Crystal  Space group  Case  experimental value  Method  Theoretical energy gap [eV]
Y3As2Bi  P-3m1  P3m1 site ordering, fraction of unlike pairs = 33%  -  HSE06  0.0
Pb2GeSi  R3m  -  -  PBEsol  0.0
NS2  Im-3  -  -  BEEF-vdW  0.4
Mg3ZnSe3Te  Pm  -  -  HSE06  2.9
Cd2BiCl  R3m  -  -  r2SCAN  0.0
Ag2Cu5  R-3m  -  -  vdW-DF-C09  0.0
SrAuS2  R-3m  -  -  r2SCAN  0.0
In4Ga2Te3Se3  P3m1  -  -  HSE06+D3  1.0
Ca4SbBr5  C2/m  -1.5% uniaxial deformation along [010]  -  HISS  2.3
Ti3Nb2Cr2  C2/m  on the lattice of Ti3Nb2Mo2  -  r2SCAN  0.0
Nb3Cr  P4/mmm  -  -  r2SCAN-L  0.0
W4AuGeC2  P-6m2  -  -  HSE06  0.0
tetragonal strontium tin oxide  I4/mcm  at 1.5 gigapascals  SrSnO3 (orthorhombic perovskite, Pnma) at ambient pressure: band gap = 4.27 eV (indirect)  r2SCAN0  4.9
α-AgSbS2  C2/c  -1.2% biaxial strain in the (100) plane  unstrained AgSbS2 (miargyrite, C2/c): band gap = 1.7 eV  HSE06@PBE  2.1
NaBa2PtO6  P4/mmm  -  -  vdW-DF-cx  0.0
Zr5TaSi4  P4/m  (001) in-plane biaxial strain of +1.2%  -  BEEF-vdW  0.0
CuFeO2  P63/mmc  spins 90° spiral  CuFeO2 (delafossite, R-3m): band gap = 1.5 eV  WC  0.0
Ca4RhGa3  Pmm2  -  -  PBEsol  0.0
Hg3AsCl2Br  Pm  -  -  HSE06  1.1
Hg2Zn3Se4Te  R3m  -  -  r2SCAN  0.2
Ti3GaN2  P6_3/mmc  -  -  HISS  0.0
Sn4SiCGe4  P1  at 4 gigapascals  -  HSE06  0.8
Ti2RuNiBi2  I-42d  (001) in-plane biaxial strain of +1.6%  -  TM  0.3
Al2GaPAs2  Imm2  +2.25% shear, axes [100] and [001]  -  HSE06+D3(BJ)  2.0
chalcopyrite copper aluminum selenide  -  (100) in-plane biaxial strain of +1.5%  unstrained CuAlSe2 (I-42d): band gap = 2.72 eV (298 K, direct)  MS-B86bl  1.2
BaSb4  P2_1/c  constrained to the CaSb4 lattice  -  PBEsol  0.0
wolframite-type scandium orthotantalate  -  -  -  PBEsol  4.1
trigonal potassium germanium fluoride  -  -  -  HSE06@PBE  8.5
SrCaSn2O6  P4/mmm  constrained to the BaCaSn2O6 lattice  -  GW (G0W0 from HSE06)  3.8
HgSiS  P3m1  -  -  LDA  0.4
sulfuryl dichloride (SO2Cl2)  Fdd2  -  -  ωB97X  11.2
AlGa4NP4  R3m  -  -  PBEsol  0.2